compound	space group	system	functional	volume per atom [Å^3/atom]
NiAu2	Cmmm	Cmmm order	MACE-MPA-0 (machine-learned potential)	15.8
HfCo5	Cmmm	-	r²SCAN	12.2